DFT results

Formula	Symmetry	experiment	Theory	Remark	net magnetization [μ_B/atom]
In₃Hf₂Sc₇Sr₂C₃O₂	P4mm, no. 99	-	DFT (PBEsol)	-	0.00
T2-Al₂MgC₂	-	-	DFT (PBEsol)	-	0.00
ZnNdAsO	P4/nmm, no. 129	-	DFT (r2SCAN)	4f moments left out	0.00
LiBaTeF	P4/nmm	-	DFT (r2SCAN)	-	0.00
TiIr	Cmcm	-	DFT (r2SCAN)	-	0.00
(COS)(PF5)7	P3m1	-	r2SCAN+rVV10	-	0.00
Ge9Se16F4	I-4	-	r2SCAN+rVV10	-	0.00
RuSiAsP	Pmc21	-	DFT (PBEsol)	-	0.00
Ga₂Mg₂Te₂S₃	P3̄m1, no. 164	-	r2SCAN+rVV10	-	0.00
Fe₂O₃	C2/m, no. 12	Fe2O3 (γ): saturation moment per atom = 0.48 μB (0 K)	DFT (r2SCAN)	-	0.00
CsTlTi2O5	P21/c	-	DFT (r2SCAN)	-	0.00
RuFeGe₃	P4̄c2, no. 116	-	DFT (r2SCAN)	-	0.00
MoO3	P4bm	-	r2SCAN+U	-	0.00
Mg₂FeRuP₄O₁₄	P1̄, no. 2	-	r2SCAN+D4	-	0.00
Y4Bi2O	I4/mmm	-	r2SCAN+rVV10	-	0.00
KNaWMo2O10	P212121	-	r2SCAN+U+rVV10	-	0.00
SnSi9	I-4	-	DFT (r2SCAN)	-	0.00
AlGeSbO6	P42nm	-	r2SCAN+rVV10	-	0.00
InLa₄CsTe₄	R3̄m, no. 166	-	r2SCAN+rVV10	-	0.04
CuPt₂Mg	P4/mmm, no. 123	-	DFT (r2SCAN)	-	0.00
HgTe	P6₂22, no. 180	-	r2SCAN+rVV10	-	0.00
monazite-type BiAsO₄	-	-	DFT (r2SCAN)	-	0.00
BiAuO2	P2/c	-	DFT (r2SCAN)	-	0.00
GeTe2	P63mc	-	r2SCAN+D4	-	0.00